Computed values

| compound | symmetry | system | theory | net spin magnetization integrated over the cell [μ_B] | largest single-site spin moment (m_max) [μ_B] |
|---|---|---|---|---|---|
| rhombohedral Mn2SSe | R-3m, rhombohedral | neutral V_Se defect, 28-atom cell | PBEsol | 0.030 | 3.879 |